Crystal	Space group	Method	Remark	Formation energy [eV per atom]
Ag2Mn	Pnma	PBEsol	-	0.25
SnIn2Si3O11	P1	MACE-MPA-0+D3(BJ) (machine-learned potential)	-	-2.28
MgCdZn2S4	I-4m2	MACE-MPA-0 (machine-learned potential)	-	-0.71
BaSb2O6 (barium antimonate)	C2/c	N12	doubtful: it includes the strain energy of another functional's geometry	-1.92
ZnCa2S3	P-3m1	r2SCAN	-	-1.82
Al4Cu2Co	R-3m	r2SCAN	-	-0.13
AlGaN2	Pmm2	PBEsol	-	-1.06
NiTaGe	P4/nmm	SevenNet-0 (machine-learned potential)	-	-0.46
ZnCu3Mg2S6	P2/m	BLYP	doubtful: it includes the strain energy of another functional's geometry	-0.56
BiSn2Ni	P21/m	PET-OMat-S (machine-learned potential)	doubtful	0.02
Hf2TiTe6	C2/m	r²SCAN+rVV10	doubtful: it includes the strain energy of another functional's geometry	-0.92
ZnCd3SeTe3	Amm2	LAK	doubtful: it includes the strain energy of another functional's geometry	-0.65
Sn2SrRb2Se4	C2/m	MACE-MPA-0 (machine-learned potential)	-	-1.08
NiSr3Sb2O9	P-3m1	HSE06	-	-2.18
AlNi12Sb3	P4/mmm	LDA	doubtful: it includes the strain energy of another functional's geometry	-0.26
CdTi4Sb	P-6m2	PBEsol	-	-0.26